Relaxed structures from a DFT study of a free-standing (11-20) film of 8 cation layers cut from hexagonal (P-3m1) La2O3; indexed on a 3.9 × 3.9 × 6.1 Å cell, with 2 HF taken up on each face per 41 Å² cell

They can include metastable forms, forms that only their symmetry keeps from distorting, and reference structures, such as a clean host or a free molecule. Many lattices were held, and may come from another functional. Learned potentials proposed many of the starting structures, and made any amorphous part.

A film (4 F, 4 H, 16 La and 24 O atoms), relaxed in r2SCAN+rVV10:
48
Lattice="6.0785 0 0 0 6.8025 0 0 0 30" pbc="T T F"
F 5.58 3.174 7.014
H 4.02 1.163 7.095
H 1.615 5.413 7.202
O 3.345 0.615 7.519
O 2.052 4.716 7.705
La 4.498 5.133 7.929
La 1.383 2.182 8.237
O 0.022 0.104 8.474
F 3.525 3.139 9.005
O 3.92 5.687 10.023
La 4.526 1.194 10.073
O 0.241 3.34 10.054
La 1.473 5.654 10.082
O 2.14 1.094 10.177
La 4.577 4.569 12.028
O 6.031 6.769 12.015
La 1.499 2.297 12.06
O 3.966 2.299 12.077
O 2.174 4.57 12.058
O 2.162 1.128 14.014
La 4.6 1.13 14.013
O 0.026 3.417 14.018
La 1.497 5.669 14.023
O 3.948 5.662 14.007
O 0.027 0.016 15.97
La 1.498 2.267 15.967
O 3.949 2.26 15.982
O 2.162 4.528 15.974
La 4.601 4.531 15.974
O 2.176 1.168 17.931
La 1.502 5.697 17.93
O 3.969 5.699 17.912
La 4.58 1.167 17.959
O 6.032 3.367 17.975
O 2.145 4.493 19.812
La 1.477 2.251 19.909
La 4.53 4.59 19.914
O 0.247 6.738 19.937
O 3.924 2.279 19.967
F 3.538 6.528 20.999
O 0.026 3.505 21.515
La 1.389 5.581 21.754
La 4.503 1.729 22.063
O 2.059 1.311 22.282
O 3.346 4.007 22.474
H 1.621 2.006 22.788
H 4.021 4.557 22.896
F 5.599 6.584 22.986

A film (4 F, 4 H, 16 La and 24 O atoms), relaxed in r2SCAN+rVV10:
48
Lattice="6.0785 0 0 0 6.8025 0 0 0 30.2" pbc="T T F"
H 1.203 4.414 7.014
O 0.57 3.697 7.152
H 4.511 1.412 7.373
F 2.802 6.21 7.8
O 4.054 2.101 7.87
La 1.591 1.679 8.106
La 4.719 4.608 8.425
O 0.009 6.715 8.657
F 2.587 3.662 9.202
O 2.175 1.118 10.204
O 5.849 3.465 10.236
La 4.616 1.146 10.26
La 1.566 5.61 10.257
O 3.953 5.713 10.37
O 0.071 0.031 12.192
La 1.516 2.231 12.206
O 3.919 2.232 12.24
La 4.591 4.506 12.248
O 2.121 4.504 12.259
O 2.145 1.147 14.187
La 4.592 1.139 14.212
O 6.055 3.388 14.207
La 1.489 5.677 14.193
O 3.931 5.68 14.203
La 1.476 2.273 16.148
O 0.011 0.024 16.155
O 3.923 2.265 16.172
O 2.136 4.534 16.156
La 4.578 4.538 16.165
O 2.15 1.179 18.12
La 1.476 5.708 18.113
O 3.942 5.711 18.098
La 4.553 1.178 18.152
O 6.004 3.379 18.163
O 2.119 4.507 19.999
La 1.448 2.265 20.095
La 4.503 4.603 20.102
O 0.218 6.749 20.122
O 3.896 2.291 20.157
F 3.518 6.536 21.201
O 6.075 3.521 21.703
La 1.359 5.596 21.942
La 4.473 1.746 22.257
O 2.03 1.325 22.466
O 3.314 4.019 22.669
H 1.589 2.018 22.972
H 3.988 4.572 23.088
F 5.581 6.612 23.186

A film (4 F, 4 H, 16 La and 24 O atoms), relaxed in r2SCAN+rVV10:
48
Lattice="6.0785 0 0 0 6.8025 0 0 0 30.2" pbc="T T F"
H 1.166 4.412 7.008
O 0.532 3.696 7.149
H 4.481 1.424 7.375
F 2.782 6.225 7.803
O 4.025 2.111 7.877
La 1.563 1.685 8.11
La 4.691 4.617 8.429
O 6.062 6.719 8.664
F 2.552 3.677 9.195
O 2.149 1.127 10.209
O 5.821 3.47 10.241
La 4.589 1.151 10.262
La 1.539 5.617 10.267
O 3.926 5.718 10.379
O 0.053 0.028 12.199
La 1.492 2.23 12.216
O 3.897 2.23 12.248
O 2.1 4.502 12.265
La 4.568 4.505 12.252
O 2.124 1.142 14.195
La 4.572 1.134 14.217
O 6.036 3.382 14.212
La 1.469 5.671 14.201
O 3.912 5.675 14.21
O 6.07 0.016 16.163
La 1.458 2.266 16.157
O 3.905 2.258 16.179
O 2.118 4.527 16.162
La 4.561 4.531 16.171
O 2.134 1.167 18.126
La 1.46 5.696 18.122
O 3.926 5.699 18.106
La 4.538 1.166 18.156
O 5.988 3.368 18.169
O 2.106 4.491 20.005
La 1.436 2.249 20.105
La 4.49 4.586 20.108
O 0.207 6.733 20.131
O 3.883 2.273 20.164
F 3.506 6.518 21.21
O 6.063 3.504 21.71
La 1.348 5.578 21.95
La 4.463 1.727 22.263
O 2.019 1.308 22.474
O 3.302 3.999 22.675
H 1.58 2.001 22.982
H 3.977 4.552 23.093
F 5.568 6.591 23.192

A film (4 F, 4 H, 16 La and 24 O atoms), relaxed in r2SCAN+rVV10:
48
Lattice="6.0785 0 0 0 6.8025 0 0 0 30.2" pbc="T T F"
H 4.886 2.395 7.021
O 5.518 3.113 7.16
H 1.582 5.401 7.375
F 3.291 0.606 7.807
O 2.039 4.713 7.873
La 4.502 5.133 8.112
La 1.372 2.205 8.43
O 0.005 0.098 8.662
F 3.502 3.155 9.212
O 0.242 3.351 10.24
O 3.917 5.697 10.209
La 4.525 1.205 10.261
La 1.477 5.668 10.265
O 2.138 1.102 10.375
O 2.173 4.583 12.245
La 4.576 4.584 12.21
O 6.022 6.783 12.198
La 1.501 2.31 12.253
O 3.971 2.31 12.263
O 2.161 1.136 14.206
La 4.603 1.139 14.197
O 0.037 3.428 14.21
La 1.5 5.677 14.216
O 3.948 5.669 14.192
La 1.513 2.279 16.169
O 3.956 2.282 16.159
La 4.616 4.543 16.152
O 2.17 4.551 16.176
O 0.005 6.793 16.158
O 2.149 1.109 18.102
La 4.615 1.112 18.117
O 3.942 5.64 18.122
O 0.087 3.44 18.166
La 1.539 5.641 18.154
O 3.973 2.315 20.002
O 5.872 0.072 20.127
La 1.588 2.217 20.106
La 4.641 4.557 20.099
O 2.194 4.529 20.16
F 2.581 0.279 21.19
O 0.014 3.304 21.706
La 4.731 1.227 21.944
La 1.616 5.079 22.257
O 4.062 5.497 22.473
O 2.772 2.8 22.667
H 4.499 4.8 22.978
H 2.098 2.248 23.088
F 0.526 0.227 23.179

A film (4 F, 4 H, 16 La and 24 O atoms), relaxed in r2SCAN+rVV10:
48
Lattice="6.0785 0 0 0 6.8025 0 0 0 30" pbc="T T F"
H 3.926 1.206 7.02
F 5.343 3.009 7.144
H 1.564 5.648 7.089
O 3.288 0.739 7.578
O 1.859 4.899 7.617
La 4.315 4.997 8.093
La 1.388 2.441 8.252
F 6.032 0.156 8.38
O 3.224 3.398 9.205
La 4.36 1.46 9.904
O 0.06 3.556 10.007
O 1.918 1.162 10.109
O 3.914 5.939 10.106
La 1.453 5.682 10.185
O 3.952 2.254 12.035
La 4.549 4.582 11.988
La 1.465 2.279 12.101
O 2.175 4.541 12.059
O 0.102 6.689 12.141
O 2.18 1.135 14.019
La 4.602 1.11 13.995
O 0.028 3.379 13.99
O 3.943 5.644 14
La 1.491 5.664 14.034
La 1.521 2.242 15.995
O 3.973 2.243 15.97
O 2.176 4.504 15.997
La 4.615 4.507 15.952
O 0.019 6.756 15.968
O 2.165 1.065 17.914
La 4.629 1.069 17.926
O 3.956 5.596 17.93
O 0.102 3.393 17.983
La 1.55 5.597 17.97
O 3.987 2.269 19.814
O 5.888 0.025 19.937
La 1.602 2.17 19.92
La 4.656 4.511 19.908
O 2.209 4.48 19.97
F 2.601 0.225 20.989
O 0.027 3.259 21.517
La 4.744 1.18 21.753
La 1.631 5.032 22.065
O 4.076 5.45 22.286
O 2.783 2.748 22.474
H 4.515 4.753 22.788
H 2.108 2.199 22.898
F 0.549 0.187 22.98
